DFT results

Q: What does r²SCAN give for Mn at the Σ7 STGB (boundary plane (21-30), tilt axis [0001]) in hcp Ru (substituting for Ru, 3.28 solute atoms per nm²)?
A: The nearest-neighbor Mn-Ru distance (shortest) is 2.69 Å, the q_Bader(Mn solute) is 0.83 e, the normal expansion relative to the clean grain boundary is 0.07 Å and the manganese solute magnetic moment is 3.96 Bohr magnetons.